DFT results

| crystal | case | theory | remark | mean energy of the third-lowest majority-spin Ta d level in the conduction band (above the valence band edge) [eV] | bottom of the third-lowest majority-spin Ta d level in the conduction band (above the valence band edge) [eV] | top of the third-lowest majority-spin Ta d level in the conduction band (above the valence band edge) [eV] | filling of the third-lowest majority-spin Ta d level in the conduction band [%] | share on Ta of the third-lowest majority-spin Ta d level in the conduction band [%] |
|---|---|---|---|---|---|---|---|---|
| beta-Ga2O3 (C2/m) containing 3.2×10²¹ tantalum atoms per cubic centimeter in place of 8.33% of its gallium atoms | periodic array of neutral dopants, site beside 6 O, at the undoped r2SCAN lattice, no spin-orbit coupling | r2SCAN | not checked against measurements; dopant states pin the Fermi level, so the carrier count is an estimate | 5.13 | 5.08 | 5.31 | 0.0 | 72 |